Crystal	Symmetry	Case	Functional	Result
MgGa₂As₂Se₂S₂	P-3m1	temperature: 300	r2SCAN+rVV10	highest directional κ_L at room temperature (r2SCAN+vdW) 25.3 W/m-K; average lattice thermal conductivity κ_L at room temperature without isotope scattering (Boltzmann transport equation, r2SCAN) 17.78 W/m-K; four-phonon scattering fraction for heat-carrying modes at room temperature from the Boltzmann transport equation with r2SCAN 11 %; κ-weighted median phonon MFP (r2SCAN, BTE, 300 K) 79.5 nm
ZrSeS	P-3m1	temperature: 300	r2SCAN+rVV10	highest directional κ_L at room temperature (r2SCAN+vdW) 12.6 W/m-K; average lattice thermal conductivity κ_L at room temperature without isotope scattering (Boltzmann transport equation, r2SCAN) 9.04 W/m-K; four-phonon scattering fraction for heat-carrying modes at room temperature from the Boltzmann transport equation with r2SCAN 7 %; κ-weighted median phonon MFP (r2SCAN, BTE, 300 K) 63.1 nm
TmOI	P4/nmm	temperature: 300	r2SCAN+rVV10	highest directional κ_L at room temperature (r2SCAN+vdW) 8.7 W/m-K; average lattice thermal conductivity κ_L at room temperature without isotope scattering (Boltzmann transport equation, r2SCAN) 6.05 W/m-K; four-phonon scattering fraction for heat-carrying modes at room temperature from the Boltzmann transport equation with r2SCAN 10 %; κ-weighted median phonon MFP (r2SCAN, BTE, 300 K) 13.2 nm; BTE-calculated LTC along the a axis at room temperature using r2SCAN 8.73 W/m-K; lattice thermal cond. κ_latt ∥ b (T = 300 K, r2SCAN, Boltzmann eq.) 8.73 W/m-K
Dy₄O₃Cl₆	P-31m	temperature: 300	r2SCAN+rVV10	highest directional κ_L at room temperature (r2SCAN+vdW) 5.6 W/m-K; average lattice thermal conductivity κ_L at room temperature without isotope scattering (Boltzmann transport equation, r2SCAN) 3.95 W/m-K; four-phonon scattering fraction for heat-carrying modes at room temperature from the Boltzmann transport equation with r2SCAN 16 %; κ-weighted median phonon MFP (r2SCAN, BTE, 300 K) 21.6 nm
NbS₂F₂	P-1	temperature: 300	r2SCAN+rVV10	highest directional κ_L at room temperature (r2SCAN+vdW) 23.6 W/m-K; average lattice thermal conductivity κ_L at room temperature without isotope scattering (Boltzmann transport equation, r2SCAN) 13.66 W/m-K; four-phonon scattering fraction for heat-carrying modes at room temperature from the Boltzmann transport equation with r2SCAN 6 %; κ-weighted median phonon MFP (r2SCAN, BTE, 300 K) 78.6 nm
niobium oxide diiodide	Pmn2₁	temperature: 300	r2SCAN+D4	highest directional κ_L at room temperature (r2SCAN+vdW) 18.0 W/m-K; 300 K lattice thermal conductivity (LTC) in the lowest-κ direction from r2SCAN Boltzmann transport calculations 0.85 W/m-K; κ_lat anisotropy (most conductive over least conductive direction) at room temperature in r2SCAN with a dispersion correction 21.3; average lattice thermal conductivity κ_L at room temperature without isotope scattering (Boltzmann transport equation, r2SCAN) 10.20 W/m-K; mean fractional phonon linewidth ⟨Γ/ω⟩ at room temperature from vdW-corrected r²SCAN 1.3 %; ratio of coherence conductivity κ_c to total lattice thermal conductivity κ_L at room temperature (BTE with the r2SCAN functional) 1 %
NbS2Cl2	Cmce	temperature: 300	r2SCAN+rVV10	highest directional κ_L at room temperature (r2SCAN+vdW) 11.7 W/m-K; average lattice thermal conductivity κ_L at room temperature without isotope scattering (Boltzmann transport equation, r2SCAN) 7.04 W/m-K; four-phonon scattering fraction for heat-carrying modes at room temperature from the Boltzmann transport equation with r2SCAN 5 %; κ-weighted median phonon MFP (r2SCAN, BTE, 300 K) 55.7 nm
YSBr	Pmmn	temperature: 300	r2SCAN+rVV10	highest directional κ_L at room temperature (r2SCAN+vdW) 5.4 W/m-K; average lattice thermal conductivity κ_L at room temperature without isotope scattering (Boltzmann transport equation, r2SCAN) 3.60 W/m-K; four-phonon scattering fraction for heat-carrying modes at room temperature from the Boltzmann transport equation with r2SCAN 23 %; κ-weighted median phonon MFP (r2SCAN, BTE, 300 K) 12.0 nm